clean TiN(100), dicarbonyl(methylcyclopentadienyl)(nitrosyl)molybdenum adsorbed, 1.16 nm² of surface per supercell | r2SCAN+rVV10 | change in the cell's dipole moment on adsorption (positive if its positive end points outward) -0.29 e Å | change in work function on adsorption 0.43 eV | zero-point correction to the adsorption energy 0.00 eV | harmonic entropy of adsorption (250 °C, 1 bar) -242 J/(mol K)
amorphous Si3N4 with 4.3 NH2 and 4.3 NH per nm², hexafluoroacetylacetone (enol) adsorbed, 1.16 nm² cell | r2SCAN+rVV10 (remark: one patch of a glass that a learned potential made; the slab has a lower form) | change in the cell's dipole moment on adsorption (positive if its positive end points outward) -0.26 e Å | zero-point correction to the adsorption energy 0.02 eV | harmonic entropy of adsorption (250 °C, 1 bar) -194 J/(mol K)
a-SiO2 (4.1 OH/nm²), NH3 adsorbed on a full inhibitor layer of acetic acid (bound by AcOH + OH* → C2H3O2* + H2O; 3.4 per nm²), 1.45 nm² of surface per supercell | r2SCAN+rVV10 (remark: one patch of a glass that a learned potential made; the slab has a lower form) | change in the cell's dipole moment on adsorption (positive if its positive end points outward) 0.27 e Å | zero-point correction to the adsorption energy 0.08 eV | harmonic entropy of adsorption (250 °C, 1 bar) -135 J/(mol K)
bare W(110), tricarbonyl(trimethylenemethane)ruthenium adsorbed, 1.13 nm² cell | r2SCAN+rVV10 (remark: the adsorbed molecule has a nearly broken bond) | change in the cell's dipole moment on adsorption (positive if its positive end points outward) 0.09 e Å | change in work function on adsorption -0.15 eV | zero-point correction to the adsorption energy -0.20 eV | harmonic entropy of adsorption (250 °C, 1 bar) -245 J/(mol K)
Si(100)-(2×1):H with one H per dimer atom, (1-ethyl-1,4-cyclohexadiene)(ethylbenzene)ruthenium adsorbed, 1.18 nm² of surface per supercell | r2SCAN+rVV10 | change in the cell's dipole moment on adsorption (positive if its positive end points outward) 0.31 e Å | zero-point correction to the adsorption energy 0.01 eV | harmonic entropy of adsorption (250 °C, 1 bar) -201 J/(mol K)
Si0.5Ge0.5(100)-(2×1), with one H on each dimer atom, butanethiol adsorbed, 1.22 nm² cell | r2SCAN+rVV10 (remark: one random arrangement of the alloy) | change in the cell's dipole moment on adsorption (positive if its positive end points outward) 0.22 e Å | zero-point correction to the adsorption energy 0.02 eV | harmonic entropy of adsorption (250 °C, 1 bar) -162 J/(mol K)
a-Al2O3 (7.2 OH/nm²), H2 adsorbed on a full inhibitor layer of iodoethane (bound by EtI + H* → C2H5* + HI; 4.5 per nm²), 1.11 nm² of surface per supercell | r2SCAN+rVV10 (remark: one patch of a glass that a learned potential made; the slab has a lower form) | change in the cell's dipole moment on adsorption (positive if its positive end points outward) 0.00 e Å | zero-point correction to the adsorption energy 0.06 eV | harmonic entropy of adsorption (250 °C, 1 bar) -80 J/(mol K)
bare (110) face of molybdenum, phenol adsorbed, 1.12 nm² of surface per supercell | r2SCAN+rVV10 | change in the cell's dipole moment on adsorption (positive if its positive end points outward) 0.52 e Å | change in work function on adsorption -0.88 eV | zero-point correction to the adsorption energy -0.11 eV | harmonic entropy of adsorption (250 °C, 1 bar) -201 J/(mol K)
bare Co(0001), butylphosphonic acid adsorbed, 1.47 nm² cell | r2SCAN+rVV10 | change in the cell's dipole moment on adsorption (positive if its positive end points outward) 0.75 e Å | change in work function on adsorption -0.92 eV | zero-point correction to the adsorption energy -0.02 eV | harmonic entropy of adsorption (250 °C, 1 bar) -213 J/(mol K)
a-HfO2 (6.7 OH/nm²), dimethylbis(methylcyclopentadienyl)hafnium adsorbed, 1.19 nm² of surface per supercell | r2SCAN+rVV10 (remark: crowded by its periodic images; one patch of a glass that a learned potential made) | change in the cell's dipole moment on adsorption (positive if its positive end points outward) -0.01 e Å | zero-point correction to the adsorption energy 0.04 eV | harmonic entropy of adsorption (250 °C, 1 bar) -195 J/(mol K)
bare (111) face of platinum, 3-hexyne adsorbed, 1.07 nm² of surface per supercell | r2SCAN+rVV10 (remark: its electronic state is in doubt) | change in the cell's dipole moment on adsorption (positive if its positive end points outward) 0.60 e Å | change in work function on adsorption -1.04 eV | zero-point correction to the adsorption energy 0.02 eV | harmonic entropy of adsorption (250 °C, 1 bar) -205 J/(mol K)
hydroxylated monoclinic ZrO2(-111) with 4.5 bridging OH nm⁻², tetrakis(dimethylamido)molybdenum adsorbed, 1.33 nm² of surface per supercell | r2SCAN+rVV10 (remark: includes a rearrangement of the surface) | change in the cell's dipole moment on adsorption (positive if its positive end points outward) 0.21 e Å | zero-point correction to the adsorption energy 0.19 eV | harmonic entropy of adsorption (250 °C, 1 bar) -278 J/(mol K)
bare (111) face of copper, H2O adsorbed on a full inhibitor layer of hexafluoroacetylacetone (enol) (bound by Hhfac → C5HO2F6* + ½ H2; 2.7 per nm²), 1.48 nm² of surface per supercell | r2SCAN+rVV10 (remark: includes a rearrangement of the surface) | change in the cell's dipole moment on adsorption (positive if its positive end points outward) -0.05 e Å | change in work function on adsorption 0.05 eV | zero-point correction to the adsorption energy 0.13 eV | harmonic entropy of adsorption (250 °C, 1 bar) -164 J/(mol K)
AlN(0001), with NH2 on three in four of the top Al atoms and NH3 on the rest, bis(dimethylamino)dimethylsilane adsorbed, 1.00 nm² cell | r2SCAN+rVV10 (remark: the polar slab has an unscreened field) | change in the cell's dipole moment on adsorption (positive if its positive end points outward) 0.11 e Å | zero-point correction to the adsorption energy 0.03 eV | harmonic entropy of adsorption (250 °C, 1 bar) -185 J/(mol K)
Cu2O(100) with bridging OH at an areal density of 5.6/nm², standing in for copper's native oxide, bis(2,4-dimethylpentadienyl)ruthenium adsorbed, 1.43 nm² of surface per supercell | r2SCAN+rVV10 | change in the cell's dipole moment on adsorption (positive if its positive end points outward) 0.65 e Å | zero-point correction to the adsorption energy 0.03 eV | harmonic entropy of adsorption (250 °C, 1 bar) -190 J/(mol K)
bare (0001) face of ruthenium, tetrakis(dimethylamido)molybdenum adsorbed, 1.01 nm² of surface per supercell | r2SCAN+rVV10 (remark: crowded by its periodic images) | change in the cell's dipole moment on adsorption (positive if its positive end points outward) 1.12 e Å | change in work function on adsorption -2.04 eV | zero-point correction to the adsorption energy 0.03 eV | harmonic entropy of adsorption (250 °C, 1 bar) -286 J/(mol K)